Simulation summary

With r2SCAN, we obtain for Mn4Rh4Pt5 (I4/m, no. 87) a number of 3d electrons per manganese atom in filled states of 5.5, an occupied Mn 3d band center relative to the Fermi level of -3.05 eV, a number of 4d electrons per rhodium atom in filled states of 8.3, an occupied Rh 4d band center relative to the Fermi level of -2.67 eV, a number of 5d electrons per platinum atom in filled states of 9.0 and an occupied Pt 5d band center relative to the Fermi level of -3.64 eV. With r²SCAN+rVV10, we obtain for K4Na2AsP (P-6m2) an average Bader volume per K atom of 24.4 Å^3, an average Bader volume per Na atom of 13.3 Å^3, an average Bader volume per As atom of 62.0 Å^3 and an average Bader volume per P atom of 59.3 Å^3. Calculations on CaTaBO5 (C2/c, no. 15) with r2SCAN yield a number of 5d electrons per tantalum atom in filled states of 2.4, an occupied Ta 5d band center relative to the valence band maximum of -3.87 eV, a number of 2p electrons per boron atom in filled states of 1.0, an occupied B 2p band center relative to the valence band maximum of -4.75 eV, a number of 2p electrons per oxygen atom in filled states of 5.0 and an occupied O 2p band center relative to the valence band maximum of -2.42 eV. Calculations on Rb3AsCl6 (P21/c) with r²SCAN+rVV10 yield a distance between the nearest arsenic and chlorine atoms of 2.49 angstrom and a distance between the nearest rubidium and chlorine atoms of 3.13 angstrom.